First-principles data

At the r²SCAN level, CaSn (Cmcm) shows a mean density of states in a window of roughly ±0.2 eV centred on EF of 0.413 states/eV per atom and a Fermi-surface average of vF of 4.622 10⁵ m/s.

At the PBE level, La3PbN (Pm-3m) (at 1 GPa) shows a lattice parameter a of 5.117 Å, a crystallographic density Dx of 7.905 g/cc, an average nearest-neighbor distance of 2.771 Å and a mean Pb-site bond distance (CN = 12) of 3.618 Å.

At the SevenNet-l3i5 (machine-learned potential) level, Pb3In2O5F2 (I4/mmm) shows a lowest optical phonon frequency at Γ (imaginary shown as negative) of -150.0 cm⁻¹.

According to SevenNet-0 (machine-learned potential), LuAg2MnO4 (C2/m) (remark: without LO-TO splitting) has a maximum zone-center phonon frequency (no LO-TO splitting) of 565 cm⁻¹.

Experiment gives PdF2 (tetragonal, P42/mnm) a density of 5.8 g/cm³. At the PBE level, PdF2 (I41/amd) shows a crystallographic density Dx of 5.102 g/cc, an average nearest-neighbor distance of 2.113 Å, a lattice parameter a of 4.419 Å, a lattice parameter c of 9.627 Å and a mean F-site bond distance (CN = 3) of 2.190 Å.

According to PBE, Co3NiB2 (Fmm2) has a lattice parameter a of 4.197 Å, a lattice parameter b of 7.059 Å, a lattice parameter c of 7.026 Å, a crystallographic density Dx of 8.203 g/cc, an average nearest-neighbor distance of 2.120 Å and a shortest Co–neighbor distance in the first coordination shell of 2.128 Å.

At the PBE level, KBiNb2O6 (P4/mmm) (at 2.5 GPa) shows a mean density of states in a window of roughly ±0.2 eV centred on EF of 0.423 states/eV per atom.

At the PBEsol level, TaNbMo4P6 (Cm) (-1.5% biaxial strain in the (100) plane) shows a theoretical Eg of 0.00 eV.

At the PBE level, HfCrN (Cmmm) (+1.12% shear strain between [100] and [001]) shows a mean density of states in a window of roughly ±0.2 eV centred on EF of 0.821 states/eV per atom, a spin polarisation in the vicinity of the Fermi level of 9.97 %, a maximum atom-resolved spin moment of 0.783 Bohr magnetons, a ΔE vs. the undeformed cell of 0.534 meV per atom and a shearing stress (τ) of 1.222 GPa.

At the PBEsol level, PtCo2Si6 (P-3m1) (remark: without LO-TO splitting) shows a maximum zone-center phonon frequency (no LO-TO splitting) of 391 cm⁻¹.

In the lab, PbZr0.5Ti0.5O3 (alloy) shows a bulk modulus of 76 GPa (ceramic, sample possibly porous). At the SevenNet-l3i5 (machine-learned potential) level, Pb2ZrTiO6 (P4/mmm) (started as P4/mmm) shows a bulk modulus B0 of 163 GPa.

At the rev-vdW-DF2 level, BN (P-6m2) (+3% biaxial strain in the (0001) plane, other dimensions held) shows a ΔE vs. the undeformed cell of 49.63 meV per atom and a mean in-plane normal stress in the tension-positive convention of 28.29 GPa.